Computed values

With optB88-vdW//r²SCAN+rVV10, we obtain for tricarbonyl(trimethylenemethane)ruthenium adsorbed on a full inhibitor layer of trimethoxy(propyl)silane (bound by Si(nPr)(OMe)3 → SiC6H15O3* + ½ H2; 1.9 per nm²), less one molecule per cell, on Ru(0001) (clean surface) (A = 1.57 nm² per cell) (remark: not checked against measurements) a molecular adsorption energy (negative if bound) of -0.91 eV. With HSE06 on r²SCAN geometries, we obtain for an O atom (bonded to 2 Ga and 1 Zn; 2.99 Å from the defect) at an O vacancy (charge 0; the missing O was bonded to 2 In and 2 Zn; nearest metals In at 1.7 Å, Zn at 1.9 Å, In at 2.1 Å, Zn at 2.1 Å and Ga at 3.4 Å) in InGaZnO4 (amorphous, low density, 5.24 g/cm³) (remark: such values missed their lab check; a learned potential made the glass) a ¹⁷O C_Q of 4.10 MHz. Calculations on the reaction Si2H6(g) + Cl* → SiH3* + SiH3Cl(g) (exchange with a surface group; the two bonds swap partners) at a surface Si atom that is rebonded to a step on Si(001)-(2×1)-Cl surface with SB steps (rebonded) (A = 4.73 nm² per surface cell) with HSE06-D3(BJ)//r²SCAN+rVV10 with a ωB97M-V cluster correction (remark: not checked against measurements) yield an activation barrier relative to the adsorbed state of 2.34 eV and an ETS − E(separated reactants) of 1.96 eV. Calculations on L12 Al3Lu with r²SCAN + Boltzmann transport (remark: this method missed its lab check) yield a phonon contribution to the electrical resistivity at 295 K of 6.77 uOhm cm, a phonon contribution to the electrical resistivity at 373 K of 8.91 uOhm cm and a phonon contribution to the electrical resistivity at 673 K of 17.0 uOhm cm. Calculations on a Ga atom (neighbours O at 1.76, 1.83, 1.86 and 1.90 Å; nearest metal Ga at 2.71 Å; 3.0 Å from the defect) at an O vacancy (charge +2; the missing O was bonded to 3 Ga; nearest metals Ga at 2.1 Å, Ga at 2.4 Å, Ga at 3.0 Å, Ga at 3.2 Å and Ga at 3.5 Å) in Ga2O3 with an amorphous structure with HSE06 ΔSCF on r²SCAN geometries (remark: not checked against measurements; a learned potential made the glass; the structure isn't a minimum in HSE06; includes a lasting rearrangement of the glass; without the cell's charged background, about 0.2 eV higher per unit of positive charge) yield a Ga 2p core-level binding energy shift relative to the Ga average in the defect-free film of 0.42 eV. Calculations on NH2 adsorbed on TiN(111), with a full layer of NH in the places of the next N (coverage 1.08 per nm², reacted: NH3 (with H from the surface, unbound)) with r²SCAN+rVV10 (remark: not checked against measurements; an idealized termination; other products may be lower) yield a reactive adsorption energy from the gas (negative if exothermic) of -2.29 eV. With r²SCAN+rVV10, we obtain for the etch step (*O)SiF3 + CH2F2(g) → *OCH2F + SiF4(g) (CH2F2 breaking the last Si-O back bond; once the site has reacted with 2 HF) on a-SiO2 with 4.1 surface OH sites per nm² (at the Si atom initially coordinated to three F at 1.56, 1.57 and 1.57 Å and one O at 1.60 Å, breaking the 1.60 Å bond, 1.45 nm² supercell) (remark: one patch of a glass that a learned potential made; one site of one small amorphous model; the surface is metastable, as it has a lower form) a final-state length of the newly formed O–C bond of 1.39 Å. With DD-PBE0 + transition-state theory with r²SCAN prefactors, we obtain for interstitial H in amorphous Ga-Zn oxide (Ga:Zn = 2:1) (mean over samples) (remark: a learned potential made the glass; the activation energy is too high, to judge by measurements) a base-10 logarithm of the defect diffusivity in cm²/s at 100 °C, Fermi energy at the conduction band edge, with trapping at charge -1 of -30.7, a base-10 logarithm of the defect diffusivity in cm²/s at 200 °C, Fermi energy at the conduction band edge, with trapping at charge -1 of -24.4, a base-10 logarithm of the defect diffusivity in cm²/s at 300 °C, Fermi energy at the conduction band edge, with trapping at charge -1 of -20.3 and a base-10 logarithm of the defect diffusivity in cm²/s at 400 °C, Fermi energy at the conduction band edge, with trapping at charge -1 of -17.4. With r²SCAN with HSE06 band edges, we obtain for a niobium substitutional on silicon in GeSi3 (space group P-4m2) (ordered alloy, host site 2g (neighbors: 2 × Si, 2 × Ge, ⟨d⟩ = 2.38 Å)) (remark: less sure for a partly filled d or f shell; a charge may not be stable; this method missed its lab check) a (+/0) thermodynamic transition level above the valence band edge of 0.41 eV, a (+/0) thermodynamic transition level below the conduction band edge of 0.52 eV, a (0/-) thermodynamic transition level above the valence band edge of 0.56 eV and a (0/-) thermodynamic transition level below the conduction band edge of 0.36 eV. Calculations on an O atom (bonded to 4 In; 3.62 Å from the defect) at an O vacancy (charge 0; the missing O was bonded to 4 In; nearest metals In at 1.6 Å, In at 2.0 Å, In at 2.2 Å, In at 2.6 Å and Ga at 3.7 Å) in amorphous indium gallium zinc oxide with an atomic ratio of In:Ga:Zn = 4:1:1 with r²SCAN (remark: not checked against measurements; a learned potential made the glass; it may ionize in a larger cell; with the core hole its sign may differ) yield an initial-state chemical shift of the O 1s binding energy from its mean in the defect-free film of 0.23 eV and an O 1s binding energy shift without final-state effects, relative to the same atom in the absence of the defect of -0.02 eV. With transition-state theory on HSE06-D3(BJ)//r²SCAN+rVV10, we obtain for the reaction OH* + CF3COOH → O2CCF3* + H2O on amorphous HfO2 with 6.7 OH per nm² (1.19 nm² cell, gas at 10 Pa) (remark: r2SCAN+rVV10 missed its lab check on sticking probabilities; an upper limit; no saddle was found; one patch of a glass that a learned potential made; with estimated vibrations) a log10 of the reaction probability at 250 °C of 0.0. Calculations on a single Mo atom adsorbed on Mo(321) with 7.2 preadsorbed Cl atoms per nm² (in-plane cell area 1.11 nm²) with RPBE//rev-vdW-DF2 (remark: the same calculation in rev-vdW-DF2 missed its lab check on clean surfaces) yield a formation energy relative to Mo(s) of 0.60 eV and a change in E_ads with respect to the pristine surface (positive = less strongly bound) of 0.10 eV. With ωB97M-V//ωB97X-D3(BJ), we obtain for the gas-phase dissociation SnMe3Ph → SnMe2Ph + CH3 (remark: not checked against measurements) a dissociation energy at 0 K of 2.97 eV. Calculations on a surface Rh atom (bonded to 9 Rh, and to N and Si of the adsorbate; 0.1 Å above the adsorbate-free surface's top heavy atom) beside reacted SiH2(NMe2)2 (split into C4H12N2Si (on Rh) and 2 × H (on Rh)) on bare Rh(111) (coverage 1.01 per nm²) with r²SCAN+rVV10 (remark: other products may be lower) yield a d_min(Rh–Rh) of 2.66 Å, a maximum bond distance r_max(Rh–Rh) of 2.76 Å, a length of the Rh-N bond to the adsorbed species of 2.20 Å and a length of the Rh-Si bond to the adsorbed species of 2.61 Å. With DD-r²SCAN + one-dimensional multiphonon theory with HSE06 coupling, we obtain for Pt on Si's site in zinc-blende SiGe (space group F-43m) (an ordered alloy, net spin 2 μB at charge 0 and 1 μB at charge -1) (remark: the same atoms are lower as another defect; the spin is unsure; the carrier changes its orbital on the way; from an extrapolated curve; other routes probably dominate; such values missed their lab check badly, and real capture can be far faster) a hole capture cross section by direct multiphonon emission at 300 K for the defect in charge state -1 of 1.8e-19 cm². Calculations on gaseous InCl2(O2CH) with PBE0-D3(BJ) yield a central-atom-to-ligand In-Cl distance of 2.296 Å, a central-atom-to-ligand In-O distance of 2.190 Å, a partial charge on the central In from IAO population analysis of 1.15 e and a central-atom In charge from Bader charge analysis of 1.75 e.